Relaxed structures from a DFT study of interstitial Be at the threading mixed (a+c) dislocation in AlN (P63mc)

They can include metastable forms and reference structures, such as a clean host or a free molecule. Learned potentials proposed many of the starting structures, and made any amorphous part.

The defect in the dipole's cell (Al336BeN336, charge +2), relaxed in r2SCAN:
673
Lattice="18.421 -18.8895 1.8583 18.7425 18.8895 -2.6399 0 0 9.9566" pbc="T T T"
N 13.554 11.802 -1.683
N 22.898 11.658 -1.542
Al 27.478 7.241 -1.419
N 16.72 11.745 -1.445
N 19.84 11.699 -1.41
Al 25.935 9.859 -1.275
N 21.575 14.378 -1.261
Al 13.502 9.92 -1.155
N 18.501 14.42 -1.198
N 15.371 14.504 -1.234
Al 26.061 4.582 -1.05
Al 24.43 7.211 -1.085
Al 15.112 7.196 -1.001
Al 22.877 9.874 -0.999
Al 24.467 12.524 -1.017
Al 18.261 7.21 -0.883
Al 21.366 7.201 -0.912
Al 16.664 9.911 -0.926
Al 19.794 9.892 -0.882
Al 15.177 12.644 -0.872
N 20.408 17.101 -0.941
N 17.33 17.156 -0.891
Al 27.904 2.03 -0.754
Al 16.832 4.512 -0.802
Al 19.954 4.518 -0.774
Al 23.03 4.521 -0.847
Al 18.325 12.597 -0.76
Al 21.421 12.571 -0.807
Al 24.845 1.854 -0.679
Al 34.533 1.015 -0.582
Al 31.433 1.236 -0.599
Al 18.675 1.819 -0.587
Al 21.762 1.822 -0.611
Al 29.59 -0.488 -0.49
Al 17.022 15.342 -0.51
Al 20.107 15.29 -0.54
Al 26.654 -0.803 -0.401
N 31.86 4.672 -0.321
Al 18.938 18.02 -0.225
Al 9.446 0.454 -0.071
Al 33.409 3.715 -0.08
N 7.097 4.415 -0.015
Al 28.656 -3.44 0.105
Al 6.564 0.783 0.063
Al 3.514 0.874 0.082
N 30.528 -4.26 0.249
Al 13.174 -3.683 0.225
N 28.953 4.664 0.31
N 8.829 7.094 0.29
Al 5.434 3.539 0.394
N 10.394 9.892 0.428
N 10.372 4.272 0.471
N 27.424 7.26 0.46
Al 30.377 -6.173 0.614
N 8.719 -4.666 0.628
Al 8.622 3.429 0.601
N 11.962 7.115 0.647
N 25.891 9.887 0.609
Al 11.763 -6.372 0.699
Al 30.525 3.937 0.71
Al 7.188 6.201 0.695
N 7.171 -7.275 0.787
N 26.044 4.562 0.829
N 24.407 7.214 0.801
N 13.524 9.928 0.759
Al 29.001 6.423 0.874
N 15.126 7.19 0.912
N 22.848 9.892 0.893
N 24.411 12.566 0.869
Al 10.251 -9.019 0.967
Al 10.273 -3.873 0.991
N 32.68 -1.581 1.046
N 13.676 4.412 0.958
N 23.039 4.509 1.044
Al 10.357 6.115 1.034
N 18.267 7.209 1.02
N 21.361 7.202 0.983
Al 27.464 9.016 1.033
N 16.665 9.926 0.981
N 19.779 9.906 1.017
N 15.169 12.668 1.028
N 27.957 1.958 1.127
N 16.852 4.495 1.105
N 19.97 4.506 1.126
N 18.294 12.621 1.141
N 21.376 12.6 1.088
Al 8.744 -6.413 1.197
N 5.829 -4.574 1.171
N 24.873 1.826 1.218
Al 11.93 8.955 1.185
Al 32.337 -3.385 1.294
N 34.529 1.034 1.32
N 31.47 1.332 1.291
N 12.502 1.613 1.324
N 15.604 1.764 1.307
N 18.698 1.802 1.315
N 21.787 1.803 1.289
Al 25.973 6.352 1.301
Al 13.558 11.737 1.347
N 29.564 -0.539 1.377
Al 27.606 3.75 1.385
Al 13.555 6.25 1.414
Al 24.407 8.988 1.368
N 20.032 15.324 1.356
N 16.922 15.354 1.385
N 7.8 -1.967 1.5
N 20.511 -0.905 1.518
N 23.59 -0.896 1.5
N 26.653 -0.832 1.487
Al 12.16 3.436 1.536
Al 22.924 6.307 1.541
Al 15.086 9.004 1.465
Al 22.918 11.653 1.548
N 4.738 -1.833 1.618
N 11.32 -1.33 1.628
N 14.349 -0.995 1.626
N 17.43 -0.917 1.557
Al 24.605 3.637 1.634
Al 16.716 6.308 1.597
Al 19.839 6.309 1.634
Al 18.23 9.006 1.592
Al 21.336 8.988 1.558
Al 16.716 11.714 1.631
N 22.326 -14.385 1.717
N 19.21 -14.335 1.739
Al 7.392 -3.748 1.73
N 19.226 -3.613 1.738
N 22.316 -3.614 1.711
Al 34.307 -0.78 1.704
Al 15.319 3.579 1.712
Al 21.543 3.612 1.746
Al 19.845 11.681 1.67
N 18.867 18.053 1.671
N 25.431 -3.586 1.758
Al 31.312 -0.509 1.837
N 9.417 0.488 1.791
Al 18.447 3.612 1.77
N 33.382 3.779 1.788
Al 15.282 14.447 1.78
Al 21.563 14.356 1.821
N 16.149 -14.272 1.896
N 20.928 -11.686 1.87
N 24.075 -11.736 1.924
N 19.421 -8.993 1.949
N 22.539 -9.02 1.921
N 17.832 -6.31 1.948
N 20.925 -6.317 1.859
N 24.048 -6.321 1.89
N 16.164 -3.634 1.851
Al 23.366 0.925 1.926
Al 26.477 1.012 1.868
Al 18.477 14.387 1.866
Al 18.868 -17.966 1.983
N 17.829 -11.646 1.97
N 25.682 -9.032 2.037
Al 4.413 -3.641 1.995
N 28.613 -3.482 2.03
N 6.569 0.823 1.952
Al 14.126 0.833 2.003
N 3.525 0.9 1.979
Al 17.192 0.897 1.982
Al 20.274 0.908 1.964
Al 29.625 1.465 1.952
N 16.333 -8.983 2.121
N 27.194 -6.281 2.051
N 13.147 -3.759 2.091
Al 33.06 1.999 2.069
Al 20.386 17.077 2.133
Al 20.738 -15.29 2.228
N 14.759 -11.613 2.238
N 14.77 -6.343 2.173
Al 19.002 -1.802 2.195
Al 22.079 -1.795 2.165
Al 25.165 -1.75 2.17
Al 28.264 -1.592 2.174
Al 11.176 0.521 2.175
Al 17.308 17.127 2.174
Al 17.67 -15.244 2.316
Al 15.939 -1.825 2.272
Al 9.493 -1.492 2.334
Al 6.358 -1.014 2.287
N 5.456 3.575 2.301
Al 22.468 -12.616 2.424
N 13.26 -8.975 2.437
Al 17.724 -4.508 2.44
Al 20.786 -4.507 2.359
Al 23.883 -4.498 2.368
Al 12.898 -1.969 2.388
Al 3.265 -0.919 2.358
Al 19.37 -12.576 2.454
Al 20.971 -9.903 2.504
Al 24.088 -9.936 2.543
Al 19.389 -7.201 2.512
Al 22.483 -7.215 2.476
N 30.387 -6.193 2.528
Al 27.014 -4.436 2.469
N 8.644 3.444 2.495
N 30.397 3.682 2.471
Al 16.313 -12.532 2.641
Al 17.891 -9.879 2.612
Al 25.609 -7.21 2.571
N 11.71 -6.342 2.577
Al 14.71 -4.553 2.642
N 7.215 6.221 2.604
N 11.718 -11.598 2.655
Al 27.225 -9.968 2.73
Al 16.334 -7.205 2.681
Al 8.202 1.596 2.654
Al 5.123 1.746 2.668
Al 2.048 1.808 2.683
N 10.199 -8.995 2.848
Al 28.739 -7.177 2.823
N 10.143 -3.654 2.762
Al 31.95 4.595 2.798
N 28.951 6.364 2.752
Al 14.831 -9.855 2.869
N 27.419 8.983 2.915
Al 13.289 -12.476 3.025
Al 13.29 -7.208 2.999
Al 30.331 -4.33 3.026
Al 7.099 4.372 3.049
N 10.412 6.124 2.957
N 8.686 -6.358 3.076
Al 11.701 -4.553 3.094
N 32.127 -3.482 3.14
N 11.962 8.959 3.107
N 25.924 6.314 3.187
Al 11.782 -9.85 3.254
N 27.516 3.669 3.25
N 13.581 6.244 3.325
N 24.369 8.969 3.257
N 13.567 11.757 3.264
Al 10.26 -7.246 3.442
N 12.137 3.452 3.427
Al 29.072 4.628 3.425
N 22.885 6.283 3.435
Al 8.792 7.068 3.354
N 15.097 9.014 3.379
N 22.899 11.657 3.436
N 24.544 3.597 3.525
N 16.71 6.301 3.503
N 19.813 6.296 3.534
N 18.222 9.014 3.495
N 21.314 8.983 3.453
Al 10.334 9.85 3.506
N 16.713 11.747 3.542
N 7.285 -3.66 3.595
N 34.229 -0.776 3.588
N 15.296 3.563 3.619
N 21.497 3.582 3.645
Al 10.408 4.286 3.554
Al 27.477 7.243 3.56
N 19.841 11.695 3.569
Al 8.839 -4.623 3.747
N 31.287 -0.562 3.711
N 18.413 3.59 3.674
Al 11.941 7.109 3.706
Al 25.935 9.86 3.703
N 21.582 14.376 3.714
N 15.37 14.508 3.712
N 23.319 0.887 3.828
N 26.424 0.973 3.771
N 29.56 1.34 3.84
Al 13.502 9.905 3.829
N 18.523 14.411 3.767
N 18.872 -17.945 3.883
Al 7.22 -7.254 3.886
N 4.333 -3.593 3.885
N 14.098 0.799 3.898
N 17.156 0.865 3.881
N 20.232 0.876 3.865
N 33.034 2.041 3.95
Al 26.058 4.586 3.927
Al 24.429 7.212 3.893
N 11.154 0.554 4.049
Al 13.651 4.448 4.019
Al 15.112 7.191 3.979
Al 16.663 9.91 4.049
Al 22.877 9.873 3.979
Al 24.468 12.525 3.96
N 20.411 17.101 4.034
N 20.75 -15.266 4.13
N 18.961 -1.836 4.094
N 22.039 -1.829 4.065
N 25.127 -1.787 4.073
Al 32.632 -1.666 4.079
N 28.198 -1.616 4.058
Al 23.027 4.524 4.13
Al 18.26 7.21 4.095
Al 21.365 7.202 4.067
Al 19.794 9.89 4.096
Al 15.162 12.646 4.093
N 17.334 17.161 4.081
N 17.668 -15.223 4.21
N 15.897 -1.865 4.168
N 9.431 -1.38 4.235
N 6.292 -0.957 4.189
Al 27.895 2.04 4.217
Al 16.831 4.511 4.176
Al 19.952 4.518 4.205
Al 18.327 12.592 4.216
Al 21.422 12.57 4.169
N 19.366 -12.56 4.35
N 22.48 -12.594 4.326
Al 5.844 -4.595 4.269
N 17.679 -4.538 4.333
N 20.748 -4.532 4.257
N 23.842 -4.524 4.272
N 12.877 -2.025 4.266
N 3.197 -0.874 4.257
Al 24.832 1.867 4.296
N 20.965 -9.897 4.403
N 24.099 -9.929 4.45
N 19.363 -7.213 4.407
N 22.472 -7.224 4.379
N 26.932 -4.468 4.361
Al 34.508 0.994 4.381
Al 31.425 1.227 4.371
Al 12.502 1.675 4.395
Al 15.585 1.791 4.382
Al 18.672 1.82 4.392
Al 21.755 1.824 4.367
Al 17.086 15.344 4.448
Al 20.123 15.289 4.434
N 16.292 -12.515 4.527
N 17.868 -9.875 4.503
N 25.614 -7.219 4.484
N 14.647 -4.591 4.526
Al 29.557 -0.468 4.501
N 8.148 1.665 4.545
Al 17.397 -17.027 4.611
N 27.247 -9.979 4.647
N 16.289 -7.221 4.569
Al 7.748 -2.041 4.6
Al 17.409 -0.894 4.636
Al 20.479 -0.885 4.597
Al 23.546 -0.865 4.579
Al 26.591 -0.753 4.575
N 1.994 1.847 4.581
N 5.077 1.795 4.566
N 28.735 -7.227 4.728
Al 4.71 -1.864 4.696
Al 11.291 -1.211 4.724
Al 14.333 -0.954 4.703
N 31.868 4.677 4.66
Al 19.249 -14.366 4.822
Al 22.348 -14.415 4.792
N 14.79 -9.868 4.755
Al 19.201 -3.596 4.819
Al 22.266 -3.594 4.788
Al 25.33 -3.553 4.83
Al 28.329 -3.35 4.817
Al 18.949 18.023 4.752
N 13.238 -12.515 4.903
Al 20.94 -11.699 4.949
N 13.231 -7.239 4.883
Al 20.906 -6.305 4.937
N 29.993 -4.459 4.901
Al 16.159 -3.609 4.938
Al 9.445 0.454 4.908
Al 33.41 3.708 4.898
Al 16.21 -14.306 4.988
Al 24.066 -11.753 4.994
Al 19.428 -8.991 5.031
Al 22.526 -9.021 4.996
Al 17.832 -6.298 5.032
Al 24.004 -6.307 4.961
N 11.615 -4.635 4.961
Al 6.562 0.783 5.041
N 7.098 4.418 4.965
Al 17.863 -11.658 5.057
N 11.734 -9.88 5.135
Al 25.65 -9.04 5.103
Al 27.119 -6.254 5.107
Al 3.509 0.873 5.059
Al 16.359 -8.981 5.21
Al 13.173 -3.683 5.203
Al 14.813 -11.633 5.332
N 10.201 -7.28 5.321
Al 30.308 -6.362 5.287
Al 14.79 -6.322 5.268
N 28.954 4.668 5.287
N 8.832 7.106 5.273
Al 5.434 3.541 5.373
N 27.425 7.261 5.439
N 10.393 9.929 5.425
Al 13.304 -8.985 5.532
N 10.373 4.276 5.45
N 8.719 -4.666 5.606
Al 8.623 3.432 5.58
N 11.962 7.128 5.624
N 25.891 9.887 5.587
Al 11.762 -6.372 5.677
Al 30.527 3.939 5.676
Al 7.19 6.206 5.676
N 13.512 9.977 5.747
Al 11.779 -11.622 5.753
N 7.172 -7.274 5.765
N 26.043 4.564 5.807
N 24.407 7.214 5.779
N 24.412 12.565 5.847
Al 10.251 -9.018 5.945
N 13.675 4.417 5.936
Al 29.002 6.425 5.852
N 15.121 7.201 5.891
N 22.848 9.891 5.871
Al 10.273 -3.873 5.969
N 32.688 -1.539 6.001
N 23.037 4.511 6.023
Al 10.358 6.121 6.013
N 18.266 7.21 5.998
N 21.36 7.202 5.962
Al 27.465 9.017 6.011
N 16.664 9.927 5.955
N 19.779 9.906 5.995
N 15.167 12.699 6.009
N 5.831 -4.574 6.148
N 27.957 1.963 6.101
N 16.85 4.498 6.084
N 19.969 4.507 6.104
N 18.296 12.625 6.119
N 21.378 12.6 6.066
Al 8.744 -6.413 6.175
N 24.867 1.833 6.197
Al 11.93 8.97 6.167
N 34.532 1.054 6.285
N 31.472 1.341 6.264
N 12.502 1.614 6.302
N 15.603 1.765 6.285
N 18.696 1.803 6.294
N 21.783 1.805 6.268
Al 25.973 6.353 6.28
Al 24.407 8.988 6.347
N 20.059 15.327 6.333
N 17.009 15.371 6.347
Al 32.652 -3.27 6.429
N 29.561 -0.533 6.365
Al 27.607 3.755 6.36
Al 13.554 6.256 6.393
Al 15.081 9.019 6.445
Al 13.531 11.792 6.354
N 17.34 -16.995 6.505
N 7.801 -1.967 6.478
N 17.428 -0.917 6.536
N 20.505 -0.904 6.497
N 23.575 -0.889 6.477
N 26.62 -0.797 6.466
Al 12.161 3.438 6.515
Al 22.923 6.308 6.519
Al 21.336 8.987 6.537
Al 22.919 11.652 6.526
N 4.74 -1.832 6.595
N 11.32 -1.329 6.606
N 14.348 -0.994 6.605
Al 24.604 3.642 6.615
Al 16.714 6.312 6.576
Al 19.838 6.31 6.612
Al 18.229 9.005 6.571
Al 16.72 11.706 6.605
Al 19.847 11.679 6.649
N 18.894 18.06 6.648
N 22.325 -14.385 6.696
N 19.207 -14.338 6.717
Al 29.73 -4.441 6.706
Al 7.394 -3.748 6.707
N 19.22 -3.613 6.718
N 22.298 -3.611 6.691
N 25.374 -3.572 6.74
N 28.322 -3.358 6.743
Al 34.335 -0.745 6.671
Al 15.319 3.581 6.691
Al 18.446 3.613 6.749
Al 21.542 3.614 6.725
N 20.928 -11.686 6.849
N 20.923 -6.317 6.839
N 16.161 -3.634 6.83
Al 31.31 -0.49 6.812
N 9.417 0.489 6.769
N 33.382 3.781 6.769
Al 15.484 14.424 6.841
Al 21.579 14.354 6.803
N 16.148 -14.275 6.874
N 24.077 -11.733 6.904
N 17.829 -11.648 6.949
N 19.421 -8.994 6.928
N 22.54 -9.02 6.9
N 17.831 -6.31 6.927
N 24.043 -6.315 6.87
N 6.57 0.824 6.93
Al 20.272 0.909 6.943
Al 23.362 0.93 6.906
Al 26.473 1.034 6.857
Al 29.639 1.51 6.941
Al 18.527 14.386 6.859
Al 18.857 -17.971 6.959
N 25.687 -9.02 7.015
N 27.196 -6.22 7.028
Al 4.418 -3.641 6.972
Al 14.126 0.833 6.982
N 3.526 0.901 6.957
Al 17.191 0.898 6.961
Al 33.063 2.003 7.049
N 16.333 -8.983 7.099
N 13.146 -3.759 7.069
Al 22.072 -1.793 7.146
Al 28.227 -1.541 7.145
Al 20.404 17.078 7.115
Al 20.736 -15.291 7.206
N 14.761 -11.612 7.216
N 14.77 -6.343 7.151
Al 18.999 -1.801 7.175
Al 25.148 -1.736 7.151
Al 11.176 0.522 7.152
Al 17.35 17.14 7.166
Al 17.666 -15.25 7.291
N 30.34 -6.08 7.308
Al 20.778 -4.507 7.34
Al 15.938 -1.825 7.251
Al 9.493 -1.492 7.313
Al 6.359 -1.013 7.265
Al 3.269 -0.918 7.335
N 5.458 3.578 7.28
Al 19.369 -12.578 7.432
Al 22.469 -12.615 7.403
N 13.26 -8.975 7.415
Al 17.721 -4.508 7.419
Al 23.859 -4.494 7.355
Al 12.897 -1.969 7.366
N 30.391 3.667 7.439
Al 20.971 -9.903 7.482
Al 24.091 -9.931 7.521
Al 19.389 -7.202 7.49
Al 22.483 -7.215 7.455
Al 25.615 -7.196 7.546
Al 26.932 -4.388 7.491
N 8.645 3.446 7.474
Al 16.313 -12.534 7.619
N 11.719 -11.597 7.633
Al 17.891 -9.879 7.59
N 11.71 -6.342 7.555
Al 14.709 -4.554 7.621
Al 8.202 1.597 7.632
Al 5.125 1.748 7.646
N 7.222 6.23 7.584
Al 27.226 -9.953 7.718
Al 16.333 -7.205 7.659
N 10.143 -3.655 7.74
Al 2.05 1.81 7.66
N 28.952 6.359 7.731
Al 14.832 -9.855 7.848
N 10.2 -8.995 7.826
Al 28.753 -7.124 7.817
Al 31.945 4.59 7.773
N 10.416 6.13 7.935
N 27.42 8.982 7.894
Al 13.291 -12.474 8.004
Al 13.29 -7.208 7.978
Al 7.102 4.376 8.028
N 8.687 -6.359 8.054
Al 11.701 -4.553 8.072
N 11.975 8.965 8.08
Al 11.783 -9.85 8.232
N 32.434 -3.347 8.229
N 27.518 3.661 8.229
N 25.925 6.311 8.166
N 24.37 8.968 8.235
N 13.583 6.247 8.303
Al 8.802 7.082 8.332
Al 10.261 -7.246 8.42
N 12.138 3.454 8.405
Al 29.072 4.622 8.406
N 22.886 6.281 8.413
N 15.099 9.023 8.352
N 21.314 8.984 8.432
N 24.549 3.591 8.506
Al 10.409 4.29 8.532
N 16.71 6.303 8.48
N 19.814 6.296 8.512
N 18.222 9.014 8.473
Al 10.375 9.896 8.477
N 7.288 -3.66 8.572
N 34.295 -0.733 8.561
N 15.297 3.564 8.597
N 21.5 3.581 8.623
Al 8.841 -4.623 8.725
N 31.329 -0.552 8.682
N 18.414 3.59 8.652
Al 11.943 7.115 8.685
N 20.237 0.875 8.844
N 23.328 0.883 8.807
N 26.446 0.95 8.761
N 29.572 1.334 8.824
N 18.873 -17.942 8.859
Al 7.221 -7.254 8.864
Be 31.275 -4.085 8.904
N 4.342 -3.593 8.862
N 14.1 0.8 8.876
N 17.159 0.865 8.86
N 33.044 2.044 8.933
N 22.056 -1.829 9.047
N 11.156 0.554 9.027
Al 13.651 4.449 8.998
N 20.751 -15.264 9.107
N 15.9 -1.864 9.147
N 18.968 -1.835 9.073
N 25.16 -1.793 9.053
N 28.283 -1.707 9.051
Al 32.733 -1.551 9.126
N 17.669 -15.218 9.186
Al 5.849 -4.596 9.248
N 20.768 -4.529 9.238
N 12.879 -2.025 9.245
N 9.434 -1.38 9.214
N 6.297 -0.957 9.167
N 3.208 -0.872 9.234
N 19.367 -12.558 9.328
N 22.483 -12.59 9.305
N 17.686 -4.537 9.312
N 23.902 -4.516 9.261
N 20.97 -9.893 9.381
N 24.111 -9.919 9.428
N 19.369 -7.21 9.386
N 22.488 -7.217 9.358
N 27.126 -4.426 9.407
Al 12.503 1.675 9.373
Al 15.587 1.792 9.36
N 16.292 -12.514 9.505
N 17.87 -9.874 9.482
N 16.291 -7.221 9.548
N 25.657 -7.198 9.458
N 14.649 -4.59 9.504
N 8.15 1.665 9.523
N 5.081 1.795 9.544
Al 17.402 -17.02 9.587
N 27.27 -9.947 9.63
Al 7.75 -2.042 9.579
Al 17.413 -0.894 9.614
Al 20.489 -0.887 9.575
Al 23.57 -0.871 9.56
N 2.002 1.85 9.558
N 14.79 -9.869 9.734
N 28.858 -7.108 9.735
Al 4.718 -1.864 9.675
Al 11.293 -1.211 9.703
Al 14.335 -0.954 9.681
Al 19.25 -14.364 9.8
Al 22.349 -14.412 9.77
Al 19.212 -3.596 9.797
Al 22.296 -3.594 9.768
Al 25.417 -3.546 9.824
N 13.235 -12.519 9.883
Al 20.942 -11.696 9.927
N 13.232 -7.239 9.861
Al 20.915 -6.304 9.916
Al 24.029 -6.304 9.942
N 11.615 -4.634 9.939
Al 16.162 -3.609 9.916
Al 16.21 -14.304 9.967
Al 17.864 -11.657 10.036
Al 24.07 -11.747 9.972
Al 19.43 -8.99 10.009
Al 22.532 -9.017 9.975
Al 17.835 -6.297 10.011
N 11.734 -9.881 10.113
Al 25.663 -9.027 10.085
Al 27.179 -6.246 10.105
Al 16.359 -8.981 10.188
Al 14.791 -6.322 10.246
Al 14.812 -11.635 10.31
N 10.201 -7.28 10.299
Al 13.304 -8.985 10.511
Al 11.778 -11.623 10.732
N 17.355 -16.984 11.484
